Computed values

At the r2SCAN+rVV10 level, tetradymite-type Sb2Te2Se (absolute temperature 300 K) shows a median mean free path of heat-carrying phonons of 21 nm, a κ-weighted median phonon speed of 1.5 km s⁻¹ and a median phonon lifetime (heat-carrying modes) of 13 ps.

At the r2SCAN level, Ba3In2(PO4)4 (space group P21/c) (absolute temperature 600 K) shows a median mean free path of heat-carrying phonons of 9.0 nm, a κ-weighted median phonon speed of 2.4 km s⁻¹ and a median phonon lifetime (heat-carrying modes) of 3.6 ps.

According to r2SCAN+U, YMnAlO5 (space group Pbam) (at 300 K) has a median mean free path of heat-carrying phonons of 96 nm, a κ-weighted median phonon speed of 4.3 km s⁻¹ and a median phonon lifetime (heat-carrying modes) of 15 ps.

According to r2SCAN+rVV10, Ba3AlP3 (space group Cmce) (absolute temperature 300 K) has a median mean free path of heat-carrying phonons of 40 nm, a κ-weighted median phonon speed of 1.9 km s⁻¹ and a median phonon lifetime (heat-carrying modes) of 16 ps.